First-principles data

tetrakis(dimethylamino)hafnium on a pristine ZrN(100) surface, non-dissociative adsorption, θ = 0.73 nm⁻² / vdW-DF2 / min. d(Hf–N), adsorbate Hf to surface N: 2.41 angstrom